Computed values

When a N dopant on an O site paired with a La dopant on a Hf site in ordered Hf₀.₅Zr₀.₅O₂ in Pc, #7 (polar ortho. phase, Hf and Zr (001) planes stacked alternately, O site of coordination number 4, net charge +2, C1 defect symmetry) is calculated with r2SCAN, the average distance between the defect N atom and 2 neighboring O atoms is 1.442 Å and the net spin magnetic moment is 0 Bohr magnetons. When Hf adatom on free-standing 1H-WSe₂ monolayer with a WSe_6 vacancy, one W removed with all six nearest Se (at the site where it adsorbs) is calculated with r2SCAN+rVV10, the electrons lost by Hf according to Bader charge analysis is 1.54 e, the Hirshfeld spin moment of Hf is 0.02 Bohr magnetons, the total spin magnetic moment is 2 Bohr magnetons, the minimum Hf–Se distance is 2.66 Å and the minimum Hf–W distance is 3.01 Å. When Sr on Ga's site in β-Ga2O3 in C2/m (charge +1, spin 1, on the Ga site with 6 O at a mean 2.00 Å, about Cs symmetry, nucleus: Ga with 4 O at 1.81 to 1.89 Å, 1.89 Å from the atom with the most spin, mean of 2 alike) is calculated with PBEsol on HSE06 geometries (remark: a lower, rearranged state exists), the nuclear quadrupole coupling constant (NQCC) of gallium-69 is 19.4 MHz and the integrated spin magnetization in the atom's Voronoi volume is -0.001 electrons. We ran rev-vdW-DF2 on the dissociation of adsorbed SiH₂I₂ into adsorbed SiH₂I and I on Mo/Si-terminated tetragonal MoSi₂(110) (remark: it probably has a faster way to split; further bonds break past the saddle) and found that its breaking Si-I bond distance at the TS is 2.96 Å, its transition-state imaginary-mode wavenumber with immobile slab atoms, sign dropped is 28 1/cm, its net Bader charge of the adsorbate at the transition state is -0.70 e and its zero-point energy correction to the forward activation energy is 0.00 eV. We ran rev-vdW-DF2//r2SCAN+rVV10 on the reaction O-Sb(OEt)2* + H → O-Sb(OEt)* + EtOH (ligand's removal by a hydrogen atom; following O-H* + Sb(OEt)3 → O-Sb(OEt)2* + EtOH; the grafted Sb is bonded to one O of the surface) on α-cristobalite SiO₂(101) with 4.9 Q3 silanols (single Si-OH) per nm² (lateral cell area of 1.63 nm²) (remark: not checked against measurements; a lower path may exist) and found that its Ea (relative to the adsorbed state) is 0.27 eV, its relative energy of the transition state (zero = separated reactants) is 0.20 eV, its Eb,rev referenced to the adsorbed products is 1.90 eV and its effective energy barrier including the desorption step (largest climb from any state to any later state) is 0.82 eV. When a C atom (in C10H14IrO4; bonded to 3 H and C; one of 4 alike) of the adsorbed product of the step O-H* + Ir(acac)3 → O-Ir(acac)2* + Hacac on HfO₂(-111) (monoclinic, hydroxylated, 2.3 terminal OH nm⁻² + 2.3 bridging OH nm⁻²) (at a coverage of 0.76/nm²) is calculated with HSE06 ΔSCF on r2SCAN+rVV10 geometries (remark: not checked against measurements; the product may have lower forms), the core-level C 1s binding-energy shift (relative to C bonded to 3 H and C in gaseous Ir(acac)3) is -0.16 eV. When an O atom (bonded to 3 In and 1 Ga; 3.21 Å from the defect) at interstitial H (charge -1; as H on metal; nearest metals In at 1.8 Å, Zn at 2.5 Å, Ga at 2.9 Å, In at 3.1 Å and Ga at 3.1 Å) in InGaZnO₄ quenched into the amorphous state at 3 K ps⁻¹ is calculated with r2SCAN (remark: such values missed their lab check; a learned potential made the glass; usually not the lowest form at this charge; includes a lasting rearrangement of the glass), the electric quadrupole coupling constant C_Q of the O-17 nucleus is 2.21 MHz and the asymmetry parameter of the nuclear quadrupole interaction is 0.78. When the reaction HCOOH* → COOH* + H* on Rh(111) precovered with 1.9 (MeCp) per nm² (1.57 nm² cell) is calculated with harmonic transition-state theory on r2SCAN+rVV10//rev-vdW-DF2 (remark: the same calculation in rev-vdW-DF2 missed its lab check on clean surfaces' barriers; the slab's lower magnetic state isn't used), the log10(kf/s⁻¹) at 200 °C is 9.8, the log10(kf/s⁻¹) at 300 °C is 10.3, the log10(kf/s⁻¹) at 400 °C is 10.7 and the log10 of the site-normalized backward rate constant in s⁻¹ at unit coverages, 300 °C is 1.6. We ran RPBE//rev-vdW-DF2 on N2 adsorbed on Ir(211) precovered with 9.1 NH per nm² (1.09 nm² cell) (remark: the same calculation in rev-vdW-DF2 missed its lab check on clean surfaces; the layer rearranges into a higher form than its reference, and a lower one may exist) and found that its Ead (negative = bound) is 0.20 eV and its adsorption energy difference from the bare surface (positive if weaker) is 0.82 eV. We ran r2SCAN+rVV10 on the reaction N-H* + InEt3 → N-InEt2* + C2H6 (first ligand exchange) on β-Si₃N₄(0001) terminated with 6.0 NH₂ and 6.0 NH groups per nm² (lateral cell size 1.50 nm²) and found that its d(In–N) of the new bond in the product is 2.05 Å. When a silicon dangling bond (three carbon neighbors) with added chlorine near the interface between Al₂O₃ and the (0001) face of 4H-SiC (0.9 Å deep in 4H-SiC, interface 1, Si-face (0001) 4H-SiC/Al₂O₃) is calculated with HSE06 (remark: one site in one model; the passivant also bonds to other atoms), the net magnetic moment (spin only) in charge state 0 is 0.00 Bohr magnetons, the d_min of the Cl atom (bond to Si, q = 0) is 2.082 Å and the Q(Cl) from IAO analysis, charge state 0 is -0.14 e. We ran r2SCAN+rVV10 on antipolar orthorhombic (Pbca) HfO2 with La on 12.5% of the cation sites and compensating vacancies on 3.12% of the O sites (clamped to the polar phase's (111) plane at 0% biaxial strain, in its own lowest orientation, one quasi-random Hf28La4O62 cell) and found that its mean qB(La) is 2.15 e, its mean qB(Hf) is 2.72 e and its mean qB(O) is -1.37 e. We ran transition-state theory on rev-vdW-DF2//r2SCAN+rVV10 on the reaction Si-H* + Ge2H6 → Si-GeH3* + GeH4 (ligand exchange on a hydrogen-ended surface; GeH3 = germyl) on Si(100)-(2×1) with a monolayer of hydrogen (one H on every dimerized Si) (lateral cell size 1.18 nm²) (remark: not checked against measurements) and found that its base-10 logarithm of the forward reaction rate constant (s⁻¹) from the adsorbed complex at 300 °C is -5.6 and its base-10 logarithm of the forward reaction rate constant (s⁻¹) from the adsorbed complex at 400 °C is -2.9. We ran HSE06 on a Tc dopant on a Zr site in monoclinic ZrO₂ in P2₁/c, #14 (charge +1, spin 1, about C1 symmetry, nucleus: Zr with 7 O at 2.04 to 2.28 Å, 3.43 Å from the atom with the most spin) (remark: hardly checked against measurements for such a metal; the isotropic part is numerically unsure by about 3 MHz; the isotropic part lacks core polarization) and found that its ⁹¹Zr isotropic hyperfine coupling constant is -6.08 MHz. When complex of one oxygen vacancy and 2 fluorine atoms near the a-La₂O₃/a-HfO₂ interface (0.5 Å from interface 1 on the amorphous HfO₂ side) is calculated with TASK (remark: one site in one model; a metastable level in HSE06; includes a wider rearrangement of the stack; involves a charge at which the stack's own anions bond to each other; its depth differs with its charge; the same calculation in HSE06 missed its lab check), the trap energy ET − EV for the +2/+1 transition, with respect to the a-La₂O₃ valence band is 1.09 eV. We ran CCSD(T) with measured sublimation enthalpies on the reaction Mo(C6H6)2(g) + 6 NH3(g) → Mo(s) + C6H6(g) + 6 HCN(g) + 9 H2(g) and found that its ΔH_rxn(298 K) is 8.49 eV.